DFT (PBEsol) run on SrCu2As2 (space group I4/mmm), at the lattice parameters of SrPd2As2 finished: density of states within about 0.2 eV of the Fermi energy = 0.306 states/eV per atom, ħω_p (directional average) = 2.942 eV, in-plane Drude plasma frequency = 3.003 eV, Drude ħω_p (c-axis component) = 2.816 eV, orientation-averaged ρλ product = 28.08 10⁻¹⁶ Ω m², basal-plane ρλ = 27.49 10⁻¹⁶ Ω m²
PBE+D3(BJ) run on TlAlAs2 (space group P4/mmm), pressure: 1.5 GPa (remark: doubtful) finished: density of states within about 0.2 eV of the Fermi energy = 0.380 states/eV per atom
GW (G₀W₀@PBE) run on zinc-blende GaP (space group F-43m) finished: calculated E_g^dir = 2.330 eV; vs experiment: smallest direct gap 2.78 eV (zincblende, 300 K, at zone centre)
PET-MAD-S 1.6 (machine-learned potential) run on RhPt (space group R-3m), +1.6% (0001) biaxial strain, out-of-plane dimension fixed finished: lowest zone-center optical phonon frequency (negative if imaginary) = 126.1 cm⁻¹
PET-OMat-S (machine-learned potential) run on Mg2TlGa (space group F-43m) finished: single-crystal elastic constant C11 = 36.51 GPa, single-crystal elastic constant C12 = 43.74 GPa, single-crystal elastic constant C44 = 10.02 GPa
PET-OMAD-S (machine-learned potential) run on Pb10S9Se (space group C2/m) finished: E_f = -0.5 eV/atom
LDA+U run on KCoF3 (space group P4/mmm) finished: net spin moment = 0.0 μB per atom
DFT (PBE) run on InScO3 (space group R32) finished: orientationally averaged effective hole mass (harmonic average) = 1.415 mₑ
rev-vdW-DF2 run on hexagonal BN, ε_[1-100] = +3%, uniaxial finished: energy relative to the unstrained structure = 19.97 meV atom⁻¹, uniaxial stress σ (positive in tension) = 23.81 GPa
PET-OMat-S+D3(BJ) (machine-learned potential) run on InP, ε_[001] = +2.4%, uniaxial finished: lowest zone-center optical phonon frequency (negative if imaginary) = 292.0 cm⁻¹
DFT (PBEsol) run on CuCoAl2 (space group Fm-3m) finished: ρ_calc = 6.048 g cm⁻³, mean nearest-neighbour (NN) spacing = 2.506 Å, lattice parameter along the a axis = 5.787 Å, average of the 8 shortest interatomic distances from the Cu site = 2.506 Å
DFT (PBE) run on CdMn2O4 (space group Fddd) (remark: doubtful) finished: orientationally averaged effective hole mass (harmonic average) = 1.859 mₑ
WC run on PtNi3 (space group Pmmm), ε_[010] = +1.6%, uniaxial finished: volume = 12 Å^3/atom
PBE+D3(BJ) run on TaSe2 (space group P63/mmc) (remark: without LO-TO splitting) finished: highest optical phonon frequency at Γ = 264 cm⁻¹
PET-OMat-S (machine-learned potential) run on Na6CSe (space group R-3m) finished: single-crystal elastic constant C44 = 4.47 GPa
PBEsol+D3(BJ) run on InAlP2 (space group P-4m2), ε_[001] = -1%, uniaxial finished: volume = 22 Å^3/atom
DFT (PBEsol) run on CoAuSn8 (space group C222) finished: maximum first-shell bond length around tin = 3.208 Å
DFT (PBE) run on L12 MnNi3 (space group Pm-3m) finished: E_f = -0.1 eV/atom
PET-OMat-S (machine-learned potential) run on Ni3O4 spinel, +1% (001) biaxial strain finished: lowest zone-center optical phonon frequency (negative if imaginary) = -40.00 cm⁻¹
DFT (PBE) run on Pd4GeSi3 (space group Pm) finished: density of states within about 0.2 eV of the Fermi energy = 0.238 states/eV per atom
DFT (PBEsol) run on SnHgSeTe, nanosheet, biaxially strained in plane by +2.25% finished: energy relative to the unstrained structure = 4.801 meV atom⁻¹, mean in-plane 2D stress (positive = tensile) = 1.007 N/m
DFT-LDA run on Ge2NBr (space group Pmn21), on the lattice of Ge2NCl (remark: doubtful: the gap is so narrow that the bands may be inverted) finished: electron band mass = 0.27 mₑ
PET-OMat-S (machine-learned potential) run on LiAg2 (space group P-3m1) finished: lowest zone-center optical phonon frequency (negative if imaginary) = 52.58 cm⁻¹
WC run on PbSiS3 (space group R3c) finished: volume = 27 Å^3/atom